According to MACE-MPA-0 (machine-learned potential), GeSb in Fm-3m has an enthalpy of formation of 0.13 eV/atom.